DFT results

| compound | symmetry | case | theory | remark | result |
|---|---|---|---|---|---|
| NiO | Fm-3m | Bi substituting for Ni, site fraction 1/16 | PBE | not the ground state | D(E) averaged from about 0.4 eV below to about 0.4 eV above E_F 0.489 states/eV per atom; electron spin polarization in an energy window around E_F -29.92 %; total spin magnetic moment of the cell 28.25 μ_B; largest single-site spin moment (m_max) 1.536 μ_B |
| ordered Sn0.5Ge0.5 | Pmma | neutral Ge vacancy defect, simulation box of 32 atoms | PBE | - | D(E) averaged from about 0.4 eV below to about 0.4 eV above E_F 0.312 states/eV per atom |
| NbW2MoS8 | Pmm2 | As substituting for S (next to 2 Mo and 1 W), site fraction 1/32 | GFN1-xTB (tight binding) | - | D(E) averaged from about 0.4 eV below to about 0.4 eV above E_F 0.441 states/eV per atom |
| LiOsO3 | R-3c | - | PBEsol | - | D(E) averaged from about 0.4 eV below to about 0.4 eV above E_F 0.542 states/eV per atom |